First-principles data

r2SCAN predicts that H interstitial defect in a low-density amorphous InGaZnO4 network (5.24 g cm⁻³) (independent structural model 7 with 168 atoms) (remark: a learned potential made the glass; not checked against measurements; the RPA puts such levels lower in energy) has a (+1/-1) transition level below the conduction band minimum (most stable site for each charge state, hydride only for charge -1) of -0.91 eV and a thermodynamic (+1/-1) level measured downwards from the conduction band minimum, with the site optimized separately for each charge state of -0.35 eV.
HISS gives a P–vacancy defect pair (P_{Si}–V_{O}) in alpha-quartz SiO2 in P3221, No. 154 (net magnetization 1 μB (q = 0), 0 μB (q = -1), metastable geometry for q = -1) (remark: such barriers missed their lab check, and real ones can be far lower) a classical electron capture barrier at charge 0 from the configuration coordinate diagram of 0.02 eV and an activation barrier for capture of an electron at charge 0, Marcus model of 0.03 eV.
transition-state theory on RPBE with r2SCAN+rVV10's prefactor predicts that the Ru monomer on a monolayer of Ag strained pseudomorphically to W(110) (remark: not checked against measurements; the clean slab's structure differs between functionals; the added element's arrangement is assumed; the prefactor is assumed, and may be tenfold off) has a per-path rate constant for adatom exchange with a surface atom at 25 °C of 82000 s⁻¹, a per-path rate constant for adatom exchange with a surface atom at 100 °C of 2.6e+06 s⁻¹, a per-path rate constant for adatom exchange with a surface atom at 250 °C of 1.3e+08 s⁻¹ and a per-path rate constant for adatom exchange with a surface atom at 400 °C of 1.1e+09 s⁻¹.
r2SCAN gives a B–vacancy defect pair (B_{Si}–V_{Si}) in diamond cubic Si (net spin moment: 1 μB for charge 0, 2 μB for charge -1) (remark: the spin is unsure; such energies were too low in their lab check) a vertical emission energy for radiative electron capture at charge state 0 of 0.08 eV, a vertical optical ionization energy, electron to the conduction band, initial charge state -1 of 0.39 eV, an Eem for hole capture at q = -1 (vertical, if radiative) of 0.38 eV and a vertical absorption energy for exciting a valence band electron to the defect at charge 0 of 0.70 eV.
r2SCAN+rVV10 predicts that PCl3 on clean Ru(0001) (undissociated, 0.99 molecules/nm²) (remark: this method missed its lab check; at best metastable, as a reacted form is lower in r2SCAN+rVV10) has an electronic adsorption energy ΔE_ads, exothermic negative of -2.59 eV.
HSE06-D3(BJ)//r2SCAN+rVV10 predicts that the reaction O-H* + AlMe2Cl → O-AlMeCl* + CH4 (first ligand exchange) on hydroxylated HfO2 (monoclinic) (001), 7.6 bridging OH/nm^2 (1.06 nm² slab cell) (remark: not checked against measurements) has a precursor-state adsorption energy before reaction (negative = bound) of -2.40 eV, a reaction energy from separated reactants to separated products of -3.96 eV, a product-complex energy relative to the separated reactants (products adsorbed, not yet desorbed) of -4.24 eV and a product desorption energy of 0.28 eV.